α-cristobalite SiO2(101) with 4.9 single silanols per nm², band of the antisymmetric deformation of CH3 bonded to C (4 modes per cell) at the reacting site after the step O-H* + Hf(MeCp)2Me(OMe) → O-Hf(MeCp)2Me* + MeOH, 1.6 nm² cell by rev-vdW-DF2 (remark: such values missed their lab check in r2SCAN+rVV10; the product may have lower forms) -> intensity-weighted mean harmonic frequency 1446 1/cm
otherwise H-covered Si(110), band of the Si-H stretch of SiH bonded to three Si (2 modes per cell) at the reacting site after the step Br* + H* → HBr(g) (at two bonded surface atoms (Ge-Br and Ge-H)), 1.3 nm² cell by rev-vdW-DF2 (remark: the product may have lower forms) -> intensity-weighted mean harmonic frequency 2064 1/cm